DFT results

| Formula | Case | Method | Remark | Ruthenium 3d5/2 electron binding energy below the Fermi level after calibration against a single experimental peak [eV] | ΔBE(Ru 3d5/2) vs. the substrate peak [eV] |
|---|---|---|---|---|---|
| Ru(0001), with a full layer of H in fcc hollows | surface Ru atom (bonded to 2 H and 9 Ru; 0.1 Å below the adsorbate-free surface's top heavy atom) beside reacted NH (turned into NH2 (with H from the slab, on Ru)), coverage 0.99 per nm² | RPBE ΔSCF on r²SCAN+rVV10 geometries | other products may be lower | 279.73 | -0.27 |